First-principles data

Compound & Space group & Method & Formation energy [eV per atom] \\
\hline
tetragonal Ag3IrO4 & P4_122, tetragonal & DFT-r2SCAN & -0.40 \\